Calculated properties

Within r2SCAN+U+rVV10, Mn2 O4 Sr1 (C222_1) is found to have a largest atomic moment of 3.29 μB, a magnetisation of 0.00 T and a lead of parallel spins over the best other order of -20.8 meV per magnetic atom.
Mn7Cl12 (R-3m) was studied in r2SCAN+U+rVV10 (remark: the magnetic order is undecided), where its largest atomic moment equals 4.50 μB, its magnetisation equals 0.41 T and its lead of parallel spins over the best other order equals -90 meV per magnetic atom.